Within r2SCAN+rVV10, a shorted capacitor of tetragonal (P4mm) PbTiO3 (001) between RuO2-ended SrRuO3(001) electrodes (17 cation planes thick, ending in PbO, cubic perovskite SrRuO3 strained to fit the film, abrupt single-domain model, with Ca in place of all the outermost cations at its top interface, polarized toward the top interface, at the interface that the polarization points toward) (remark: not checked against measurements) is found to have a density of atomic contacts across the interface between film-side Ca and electrode-side Ru of 26.6 per nm², a smallest interatomic separation between film-side Ca and electrode-side Ru of 3.21 Å, a mean interfacial bond length between film Ca and electrode Ru of 3.21 Å, a density of atomic contacts across the interface between film-side Ca and electrode-side Sr of 6.6 per nm², a smallest interatomic separation between film-side Ca and electrode-side Sr of 3.76 Å and a mean interfacial bond length between film Ca and electrode Sr of 3.76 Å.